PET-OMAD-S (machine-learned potential) gives Pb2CdAg5 in Pmm2, orthorhombic a bulk modulus of 66 GPa. GGA-PBE gives ordered AlP0.75As0.25 in Amm2, orthorhombic (using the Al4P3Sb cell parameters) a lowest optical phonon at the zone centre (negative if imaginary) of 93.70 cm⁻¹. PBE+D3(BJ) predicts that W3TaS7Se in P3m1, trigonal (under biaxial strain of +3% in the (0001) plane) has a volume of 19 Å³/atom. AM05 gives AlMg3 in Pm-3m, cubic a density of states within about 0.2 eV of the Fermi level of 0.406 states/eV per atom and a mean Fermi velocity of 10.08 10⁵ m/s.